Calculated properties

compound	system	method	remark	surface stress along the 5.16 Å cell edge (tensile positive) [N/m]	tension-positive surface stress at right angles to the cell's 5.16 Å side [N/m]	magnitude of the surface shear stress along the 5.16 Å cell edge [N/m]
a free-standing (100) film of 8 cation layers cut from tetragonal (P42/nmc) HfO2	indexed on a 3.6 × 3.6 × 5.2 Å cell, with 1 × (O replaced by 2 F) on each face per 37 Å² cell	r2SCAN+rVV10	not checked against measurements; it may have no barrier to the lower form; only metastable	0.81	1.99	0.96